compound; case; method; remark; S–T gap E_singlet − E_triplet (without ZPVE) [eV]
gaseous NiCl2(thf); name: dichloro(tetrahydrofuran)nickel; PBE0-D3(BJ)//ωB97X-D3(BJ); the singlet is spin-contaminated, so the true gap is probably about twice this; 0.56
gaseous RhOBr2⁺; triplet, cation of: dibromooxorhodium; PBE0-D3(BJ)//ωB97X-D3(BJ); the singlet is spin-contaminated, so the true gap is probably about twice this; 0.15
gaseous TiMe⁺; triplet, cation of: methyltitanium; PBE0-D3(BJ)//ωB97X-D3(BJ); the singlet is spin-contaminated, so the true gap is probably about twice this; 0.47
gaseous BH(CO); name: carbonylhydridoboron; B2GP-PLYP-D3(BJ)//ωB97X-D3(BJ); the singlet is spin-contaminated, so the true gap is probably about twice this; 0.24
gaseous NbOF; name: fluorooxoniobium; r²SCAN-D4//ωB97X-D3(BJ); the singlet is spin-contaminated, so the true gap is probably about twice this; 0.22
gaseous ZrCl(OH); name: chloro(hydroxo)zirconium; PBE0-D3(BJ)//ωB97X-D3(BJ); "the singlet is spin-contaminated, so the true gap may differ much; a ground state's spin is unsure"; 0.14
gaseous MoCl3⁺; triplet, cation of: molybdenum trichloride; ωB97M-V//ωB97X-D3(BJ); the singlet is spin-contaminated, so the true gap may differ much; 0.22
gaseous MoO2H⁻; triplet, anion of: hydridodioxomolybdenum; B2GP-PLYP-D3(BJ)//ωB97X-D3(BJ); the singlet is spin-contaminated, so the true gap is probably about twice this; 0.22
gaseous RuMe(CO)⁺; triplet, cation of: carbonyl(methyl)ruthenium; ωB97M-V//ωB97X-D3(BJ); the singlet is spin-contaminated, so the true gap is probably about twice this; 0.34
gaseous OsMe2; name: dimethylosmium; PBE0-D3(BJ)//ωB97X-D3(BJ); the singlet is spin-contaminated, so the true gap is probably about twice this; 0.38
gaseous RhF(NH2)⁻; triplet, anion of: amidofluororhodium; ωB97M-V//ωB97X-D3(BJ); the singlet is spin-contaminated, so the true gap is probably about twice this; 0.24
gaseous TiI2; name: titanium diiodide; ωB97M-V//ωB97X-D3(BJ); the singlet is spin-contaminated, so the true gap is probably about twice this; 0.37
gaseous Zr(NMe2)⁻; triplet, anion of: (dimethylamido)zirconium; PBE0-D3(BJ)//ωB97X-D3(BJ); the singlet is spin-contaminated, so the true gap is probably about twice this; 0.21
gaseous Ti(NEtMe)⁺; triplet, rearranged, cation of: (ethylmethylamido)titanium; r²SCAN-D4//ωB97X-D3(BJ); the singlet is spin-contaminated, so the true gap is probably about twice this; 0.46
gaseous MoF2(NH2)⁺; triplet, cation of: amidodifluoromolybdenum; PBE0-D3(BJ)//ωB97X-D3(BJ); the singlet is spin-contaminated, so the true gap is probably about twice this; 0.32
gaseous MoF3⁺; triplet, cation of: molybdenum trifluoride; ωB97M-V//ωB97X-D3(BJ); the singlet is spin-contaminated, so the true gap is probably about twice this; 0.30
gaseous HfMe⁻; triplet, anion of: methylhafnium; r²SCAN-D4//ωB97X-D3(BJ); "the singlet is spin-contaminated, so the true gap is probably about twice this; more diffuse functions might bind the anion more; the ion is at best metastable"; 0.12
gaseous Mo(NtBu)Me2; name: (tert-butylimido)dimethylmolybdenum; B2GP-PLYP-D3(BJ)//ωB97X-D3(BJ); the singlet is spin-contaminated, so the true gap may differ much; 0.16
gaseous Ni(MeCp)H; name: hydrido(methylcyclopentadienyl)nickel; B2GP-PLYP-D3(BJ)//ωB97X-D3(BJ); the singlet is spin-contaminated, so the true gap is probably about twice this; 0.42
gaseous Ta(OH)2⁻; triplet, anion of: dihydroxotantalum; B2GP-PLYP-D3(BJ)//ωB97X-D3(BJ); "the singlet is spin-contaminated, so the true gap is probably about twice this; spin-contaminated"; 0.21
gaseous Mo(EtCp)(CO)⁺; triplet, cation of: carbonyl(ethylcyclopentadienyl)molybdenum; PBE0-D3(BJ)//ωB97X-D3(BJ); the singlet is spin-contaminated, so the true gap may differ much; 0.33
gaseous MoCl3(OiPr); name: trichloro(isopropoxo)molybdenum; ωB97M-V//ωB97X-D3(BJ); the singlet is spin-contaminated, so the true gap is probably about twice this; 0.32
gaseous TaBr4⁻; triplet, anion of: tantalum tetrabromide; B2GP-PLYP-D3(BJ)//ωB97X-D3(BJ); the singlet is spin-contaminated, so the true gap is probably about twice this; 0.29
gaseous IrMeCl2; name: dichloro(methyl)iridium; r²SCAN-D4//ωB97X-D3(BJ); the singlet is spin-contaminated, so the true gap is probably about twice this; 0.28